PBEsol ΔSCF on r2SCAN+rVV10 geometries run on amorphous SiO2 with a surface Si-CH3 density of 4.1 nm⁻², Al atom (bonded to 3 Cl, and to O of the surface) of intact adsorbed AlCl3, adsorbate coverage of 0.69 per nm² (remark: not checked against measurements; one small patch, and a learned potential made the glass) finished: ΔE_B(Al 2p3/2) relative to Al bound to 3 Cl in AlCl3(g) = -2.57 eV
r2SCAN-D4//ωB97X-D3(BJ) run on gas-phase DEA channel TeH(SH) + e⁻ → TeH + SH⁻ (remark: not checked against measurements) finished: 0 K thermochemical limit for the reaction = -0.12 eV